[DFT-r2SCAN] ZnTlAlSe3Te (P1), -0.5% biaxial strain in the (001) plane: energy relative to the unstrained structure = 0.267 meV/atom, average in-plane stress (tensile positive) = -0.308 GPa